## BaMn(CO3)2 (R-3), (10-14) surface, outermost layer O, subsurface O and O
r2SCAN+U results
out-of-plane displacement of outer oxygen atoms (positive away from the slab centre): -0.16 Å

## Ca6FeN5 (P63/mcm), (10-12) surface, outermost layer Ca, subsurface N, Ca, N, Ca and Fe
DFT-r2SCAN results
out-of-plane displacement of outer calcium atoms (positive away from the slab centre): -0.06 Å

## Ba8RhPtAu2 (P2/m), (001) surface, outermost layer a half-occupied layer of Au, subsurface 2 Ba
DFT-r2SCAN results
out-of-plane displacement of outer gold atoms (positive away from the slab centre): -0.14 Å

## Ba4CaMg (P4/mmm), (101) surface, outermost layer Ba, subsurface Ba and CaMg
DFT-r2SCAN results
out-of-plane displacement of outer barium atoms (positive away from the slab centre): -0.08 Å

## LaY5S6 (C2/m), (001) surface, outermost layer a half-occupied layer of LaY2, subsurface 3 S
DFT-r2SCAN results
out-of-plane displacement of outer lanthanum atoms (positive away from the slab centre): -0.02 Å
out-of-plane displacement of outer yttrium atoms (positive away from the slab centre): -0.24 Å

## LaRh2Ge2 (I4/mmm), (001) surface, outermost layer a half-occupied layer of La, subsurface Ge
DFT-r2SCAN results
out-of-plane displacement of outer lanthanum atoms (positive away from the slab centre): -0.47 Å

## příbramite (CuSbSe2) (Pnma), (100) surface, ending in 2 Se over Sb
r2SCAN+rVV10 results
out-of-plane displacement of outer selenium atoms (positive away from the slab centre): 0.13 Å

## CsVO2(SeO3) (P21), (001) surface, outermost layer O, subsurface Se and O
DFT-r2SCAN results
out-of-plane displacement of outer oxygen atoms (positive away from the slab centre): 0.29 Å

## SrCo2(AsO4)2 (P-1), (001) surface, outermost layer Sr, subsurface 2 O
r2SCAN+U results
out-of-plane displacement of outer strontium atoms (positive away from the slab centre): -0.32 Å

## Mn3Nb6O11 (P-3m1), (10-10) surface, outermost layer a half-occupied layer of O, subsurface MnO
r2SCAN+U results
out-of-plane displacement of outer oxygen atoms (positive away from the slab centre): -0.08 Å

## HfTaN (P4/nmm), (100) surface, ending in HfTaN over HfTaN
DFT-r2SCAN results
out-of-plane displacement of outer nitrogen atoms (positive away from the slab centre): -0.24 Å
out-of-plane displacement of outer hafnium atoms (positive away from the slab centre): -0.24 Å
out-of-plane displacement of outer tantalum atoms (positive away from the slab centre): 0.10 Å

## NdRhSi2 (Cmcm), (110) surface, outermost layer Nd, subsurface Si
DFT-r2SCAN results
out-of-plane displacement of outer neodymium atoms (positive away from the slab centre): -0.22 Å

## Co2B (I4/mcm), (101) surface, outermost layer Co, subsurface B
DFT-r2SCAN results
out-of-plane displacement of outer cobalt atoms (positive away from the slab centre): -0.06 Å

## Zn2AsPO7 (Cm), (010) surface, outermost layer Zn, subsurface O
DFT-r2SCAN results
out-of-plane displacement of outer zinc atoms (positive away from the slab centre): -1.21 Å

## C22H18CuLu2N2O18 (P-1), (01-1) surface, outermost layer H (out of CH), subsurface 3 H (out of CH4), C, CH (out of CH4), C (out of CH) and H
r2SCAN+rVV10 results
out-of-plane displacement of outer hydrogen atoms (positive away from the slab centre): -0.05 Å

## Ba2ErCl7 (P21/c), (010) surface, outermost layer Cl, subsurface Ba
r2SCAN+rVV10 results
out-of-plane displacement of outer chlorine atoms (positive away from the slab centre): -0.07 Å